Simulation summary

r²SCAN gives a nearest-neighbor Cu_{Zn}–N_{O} pair in zinc oxide (charge -1, C3v symmetry, local vibrational mode: the 2nd highest of 2, degenerate) (remark: its lab check passed, but had no case like this; may lie within the host's longitudinal optical band) a harmonic wavenumber shift Δν for ¹⁵N-for-¹⁴N substitution at the defect's nitrogen atom of -16.4 cm-1. r²SCAN predicts that Si on Y's site next to a vacancy of O in cubic Y2O3 [Ia-3] (charge +3, C1 symmetry, local vibrational mode: the 4th highest of 4, mainly a stretch of O-Si) (remark: its lab check passed, but had no case like this) has a harmonic vibrational frequency shift on substituting ³⁰Si for the defect's ²⁸Si of -4.2 cm-1 and a harmonic isotopic shift on replacing ¹⁶O with ¹⁸O at a site 1.68 Å from the defect's Si of -20.0 cm-1. r²SCAN predicts that a nearest-neighbor Ga_{Hf}–N_{O} pair in ordered Hf0.5Zr0.5O2 [Pc] (polar orthorhombic phase, Hf and Zr in alternate (001) planes, charge +3, at a 3-fold site of O, C1 symmetry, local vibrational mode: the 2nd highest of 2 found about its light atoms, an asymmetric O-N-O stretch) (remark: its lab check passed, but had no case like this; further local modes may be missing) has a harmonic wavenumber shift Δν for ¹⁵N-for-¹⁴N substitution at the defect's nitrogen atom of -20.2 cm-1 and a harmonic isotopic shift on replacing ¹⁶O with ¹⁸O at a site 1.36 Å from the defect's N of -14.4 cm-1. r²SCAN predicts that a nearest-neighbor B_{C}–B_{Si} pair in 3C-silicon carbide (3C polytype, charge +1, C3v symmetry, local vibrational mode: the 2nd highest of 2, mostly of atoms other than the defect's B and B, 2-fold degenerate, in a phonon gap) (remark: its lab check passed, but had no case like this; a nearby empty level may soften the modes too much; may depend on the cell's size and k-points) has a vibrational isotope shift Δν in the harmonic approximation with both B atoms of the complex changed from ¹¹B to ¹⁰B of 3.0 cm-1.